Simulation summary

Crystal; Space group; System; Functional; Remark; Change in rigid work of separation per Hf atom relative to the pure crystal [eV]; Maximum traction under rigid separation (estimated at the r2SCAN peak-traction opening) [GPa]; Peak traction change Δσ_max/σ_max,0 relative to the pure crystal (estimated at the r²SCAN peak opening) [%]
Mo; Im-3m, no. 229; brittle cleavage along a (100) sheet of Hf solutes occupying Mo lattice sites, 2.52 Hf per nm² or 1 per 4 primitive cells of the plane, neutral cell, cut between atomic planes 1.58 Å apart; PBEsol on rescaled r2SCAN geometries; "not checked against measurements; may be of another magnetic state"; -0.85; 40.2; -4.7